Calculated properties

GGA-PBEsol predicts that Sr$_{2}$Sb$_{2}$O$_{7}$ [C2/m] has a mean electron mass of 0.48 m_e.
r²SCAN predicts that GaHg$_{2}$NaS$_{4}$ [Ama2] has a mean electron mass of 0.12 m_e.
r²SCAN gives ordered Rb$_{0.4}$Na$_{0.6}$Br [C2/m] (-1% [001] uniaxial strain) a mean electron mass of 0.37 m_e.
r²SCAN gives ordered Na$_{0.25}$Li$_{0.75}$O [P$\bar{1}$] (P$\bar{1}$ configuration, 56% heteroatomic pairs) a mean electron mass of 1.03 m_e.
mBEEF predicts that MnAg$_{2}$SiSe$_{4}$ [I$\bar{4}$] has a mean electron mass of 0.23 m_e.
SCAN predicts that Al$_{2}$GaSc$_{3}$N$_{6}$ [Cm] has a mean electron mass of 0.79 m_e.
GGA-PBEsol predicts that Pb$_{7}$SSe$_{4}$Te$_{2}$ [R$\bar{3}$m] (-0.8% [11$\bar{2}$0] uniaxial strain) (remark: doubtful: the gap is so narrow that the bands may be inverted) has a mean electron mass of 0.11 m_e.
mBJ predicts that C$_{12}$H$_{14}$Cl$_{2}$P$_{2}$O$_{8}$ [P$\bar{1}$] (remark: doubtful) has a mean electron mass of 2.96 m_e.
r²SCAN predicts that Mg6SSeTe4 [#156] (+1.12% shear strain between [0001] and [11-20]) has a mean electron mass of 0.28 m_e.
HSE predicts that SnAl$_{2}$BaO$_{6}$ [R$\bar{3}$] has a mean electron mass of 0.46 m_e.
AM05 gives defect chalcopyrite Ga$_{2}$HgSe$_{4}$ [I$\bar{4}$] (+3% [001] uniaxial strain) a mean electron mass of 0.11 m_e.
HSE predicts that MgCu2SnTe4 [I-42m] has a mean electron mass of 0.12 m_e.
rVV10 gives YGaI2Cl2 [P-1] (remark: doubtful) a mean electron mass of 1.20 m_e.
GGA-PBEsol predicts that Au$_{2}$Cs$_{4}$AsP [Amm2] (uniaxial strain ∥ [100]: -2.4%, transverse dimensions constant) has a mean electron mass of 0.35 m_e.
mBEEF predicts that Ba4Bi2S [I4/mmm] has a mean electron mass of 0.14 m_e.
r2SCAN+rVV10 gives C$_{8}$H$_{6}$N$_{2}$O$_{2}$S$_{4}$ [P$\bar{1}$] (at 3 gigapascals) a mean electron mass of 0.58 m_e.